When the reaction O-H* + O-Zr(NEtMe)3* → (O)2Zr(NEtMe)2* + HNEtMe (later ligand exchange; following O-H* + Zr(NEtMe)4 → O-Zr(NEtMe)3* + HNEtMe; the grafted Zr is bonded to one O and one OH of the surface) on amorphous InGaZnO4 with 6.9 OH/nm² (in-plane supercell area 1.16 nm²) is calculated with r²SCAN+rVV10 (remark: this method missed its lab check on barriers; a higher saddle may lie on the way; may be largely strain; one patch of a glass that a learned potential made; the saddle covers only a later part of the step; the saddle may be that of another motion), the activation barrier relative to the start of the reaction pathway is 0.08 eV.

When the reaction MoCl5 → MoCl4* + Cl* (opening one of the surface's Si-O bonds) on amorphous SiO2 bearing 4.1 fluorine atoms per square nanometer (in-plane cell area 1.45 nm²) is calculated with optB88-vdW//r²SCAN+rVV10 (remark: not checked against measurements; one patch of a glass that a learned potential made; the slab has a lower form), the reaction energy to the adsorbed products, relative to the separated reactants is -0.61 eV.

When the etch step (*N)3Si(NH2) + HF(g) + NH3(g) → (*N)3SiF + NH3(g) + NH3(g) (HF replacing NH2, with NH3 as the proton's relay) on β-Si3N4(10-10) with 4.5 NH2 and 4.5 NH per nm² (1.32 nm² cell) is calculated with RPBE//r²SCAN+rVV10 (remark: r2SCAN+rVV10 missed its lab check on barriers), the activation barrier (from an intermediate) is 0.75 eV, the E(TS) − E(separated reactants) is 0.09 eV, the E(TS) − E(adsorbed products) is 1.19 eV and the effective barrier (largest energy rise from an earlier to a later state along the pathway, including desorption) is 0.78 eV.

When a C atom (in C7H12HfNO; bonded to H, 2 C and Hf; one of 5 alike) of the adsorbed product of the step O-Hf(C5H5)(NMe2)2* + H2O → O-Hf(C5H5)(NMe2)(OH)* + HNMe2 (earlier: HfCp(NMe2)3 binds at O-H and loses NMe2 as HNMe2) on hydroxylated monoclinic HfO2 (-111) facet with 2.3 terminal OH and 2.3 μ-OH groups per nm² (adsorption density 0.76 nm⁻²) is calculated with HSE06 ΔSCF on r²SCAN+rVV10 geometries (remark: its lab check passed, but had no case like this; the product may have lower forms), the C 1s binding energy (referenced to the vacuum level of the adsorbate-free surface, calibrated to one measured line) is 290.00 eV.